First-principles data

adsorption system of TiI4 on hydroxylated TiO2(001) (anatase), 4.7 terminal OH nm^-2, 0.78 intact molecules per nm²
functional: r2SCAN+rVV10
remark: the real surface's reconstruction is left out
shortest bond from adsorbate I to surface Ti: 3.08 Å
shortest bond from adsorbate Ti to surface O: 1.96 Å
minimum H-bond length, surface O-H···I (H···acceptor distance): 2.56 Å
largest adsorption-induced change in I-Ti bond length: 0.265 Å

adsorbed SiHI2 on the silicon-terminated (210) surface of TiSi (indexed with b < c < a)
functional: rev-vdW-DF2
remark: a bond is so stretched that an adsorbate may be little more than its pieces; some starts fell apart, so it may be short-lived
shortest I–Ti bond length between adsorbate and surface: 2.72 Å
shortest adsorbate-surface Si-Si bond length: 2.40 Å
shortest Si–Ti bond length between adsorbate and surface: 2.89 Å
shortest H–Ti bond length between adsorbate and surface: 1.94 Å
Si–H bond length in the adsorbate: 1.59 Å
Si–I bond length in the adsorbate: 2.74 Å

SiI3 adsorbed on Si/Ti-terminated C54-TiSi2(131) (axes a < b < c)
functional: rev-vdW-DF2
remark: some starts fell apart, so it may be short-lived
shortest I–Ti bond length between adsorbate and surface: 2.71 Å
shortest Si–Ti bond length between adsorbate and surface: 2.54 Å
shortest adsorbate-surface Si-Si bond length: 2.85 Å
max. I-Si bond length (adsorbate): 2.92 Å

HI adsorbed on bare TiN(100), coverage 0.86 per nm², intact
functional: r2SCAN+rVV10
remark: the program warned about an electronic state; at best metastable, as a reacted form is lower in r2SCAN+rVV10
shortest bond from adsorbate I to surface Ti: 3.25 Å
largest adsorption-induced change in I-H bond length: 0.025 Å